When cleavage of SiCl4* into SiCl3* + Cl* on a NbSi2(10-12) slab terminated by Si and pre-covered by 6.5 CH3 per nm² (surface cell area 1.53 nm²) is calculated with harmonic transition-state theory on optB88-vdW//rev-vdW-DF2 (remark: the same calculation in rev-vdW-DF2 missed its lab check on clean surfaces' barriers; the surface itself rearranges; the barrier may be too high, as the path starts above the reactants' lowest state; may include a further rebuilding of the surface; the barrier may be too low, as DFT didn't follow the whole path; may be too fast, as any rise to the separated fragments isn't counted), the log10(kf/s⁻¹) at 200 °C is -2.2, the log10(kf/s⁻¹) at 300 °C is 0.5 and the log10(kf/s⁻¹) at 400 °C is 2.5.